Task: estimate the r2SCAN result for the (01-12) surface of 21R-SiC (R3m) (ending in Si over C, Si, C and Si, from the bulk band edges).
Answer: electron affinity 3.86 eV
Measurements on SiC (4H, P63mc) find an electron affinity of 3.6 eV (300 K).

Task: estimate the r²SCAN+rVV10 result for a randomly substituted solid solution of Cu2HgSnTe2.5S1.5 (I-42m, #121).
Answer: energy of formation -0.22 eV/atom

Task: estimate the HSE06 result for a copper monovacancy (V_{Cu}) in Ba1 Cu1 S3 Sc1 (Cmcm, #63).
Answer: transition level above valence band (0/-1) 0.03 eV and transition level below conduction band (0/-1) 1.74 eV

Task: estimate the r2SCAN result for O5 Ta2(021) surface (Pbam, #55) (O termination above TaO).
Answer: surface energy 0.61 J/m2